r2SCAN+rVV10 run on (101) surface of α-cristobalite SiO2 with a single-silanol density of 4.9 nm⁻², etch step (*O)SiF3 + MeOH(g) → *OH + SiF3(OCH3)(g) (MeOH breaking the last Si-O back bond; once the site has reacted with 2 HF), 1.63 nm² cell (remark: the saddle covers only a later part of the step; charges from the smooth valence density) finished: net Bader charge on the Si atom involved in the reaction at the transition state = 3.29 e, net Bader charge on the H atom involved in the reaction at the transition state = 0.65 e